Computed values

[DFT-LDA] MoAu5 (P-62m), +2% equibiaxial strain in (0001): net magnetic moment μ = 0.07 Bohr magnetons per atom
[PBEsol+SOC] langasite-type Sr3Fe3Si2NbO14, parallel spins: net magnetic moment μ = 0.65 Bohr magnetons per atom
[HSE12] Fe2ZnAl (I4/mmm), ferromagnetic: net magnetic moment μ = 1.35 Bohr magnetons per atom
[r²SCAN] Ni5Cu3 (Cmmm): net magnetic moment μ = 0.33 Bohr magnetons per atom